First-principles data

Zn at the Rh(111)/α-Al$_2$O$_3$(0001) coincidence interface with Al-terminated α-Al$_2$O$_3$, areal solute density 1/0.75 nm⁻², commensurate 3:1 surface cells, θ = 30°, ε(Al$_2$O$_3$) = -2.2%, -2.2% | DFT-r2SCAN (remark: not checked against measurements; an idealized interface, with no sites tried inside the Al2O3; the cell's two interfaces act on each other across the thin layer; the host has moments that may be an artifact) | surface segregation energy E$_{seg}$^surf relative to substitution in bulk Rh, solute on the Rh fracture surface (negative if bound) -0.53 eV
interfacial Ge in the Rh(111)/Si$_3$N$_4$(0001) coincidence interface (beta polymorph of Si$_3$N$_4$), areal solute density 1/1.56 nm⁻², commensurate 25:3 surface cells, θ = 30°, ε(Si$_3$N$_4$) = 2%, 2% | DFT-r2SCAN (remark: not checked against measurements; an idealized interface, with no sites tried inside the Si3N4; the host has moments that may be an artifact; the fracture surfaces are metastable; includes a transfer of charge that parted faces wouldn't have) | E$_{seg}$,FS (solute, bulk Rh substitutional site to Si$_3$N$_4$ fracture surface, negative if bound) 0.81 eV